r2SCAN meta-GGA run on Pd at the fcc Cu Σ5 (210)[001] symmetric tilt GB, X_Cu substitutional at the GB, distance to GB plane 1.1 Å, one X atom per 0.86 nm² (remark: this method missed its lab check) finished: segregation energy relative to a substitutional site in bulk Cu (negative = favorable segregation) = 0.11 eV